{"formula": "monoclinic HfO₂", "case": "tellurium-for-oxygen substitution, charge -1, spin 1/2, on the O site with 3 Hf at a mean 2.08 Å, about C1 symmetry, nucleus: O with 3 Hf at 2.05 to 2.24 Å, 2.24 Å from the atom with the most spin", "xc": "r2SCAN on HSE06 geometries", "remark": "in a test radical the isotropic part was over 25% off the all-electron value", "isotropic ¹⁷O HFCC [MHz]": -5.72, "A_dip(¹⁷O) (A∥ = A_iso + 2A_dip) [MHz]": -1.93}
{"formula": "alpha-Al₂O₃", "case": "carbon–gallium complex (C(O)–Ga(Al)), charge +1, spin 1/2, about C1 symmetry, nucleus: O with 4 Al at 1.83 to 1.99 Å, 2.74 Å from the atom with the most spin", "xc": "HSE06", "remark": "this charge is never the stable one", "isotropic ¹⁷O HFCC [MHz]": -9.16, "A_dip(¹⁷O) (A∥ = A_iso + 2A_dip) [MHz]": -3.95, "electric quadrupole interaction constant eQV_zz/h of O-17 [MHz]": 2.50, "η_EFG": 0.22, "atomic spin population (Voronoi partitioning) [electrons]": 0.023, "s-orbital spin population in the atom's PAW sphere [electrons]": 0.001}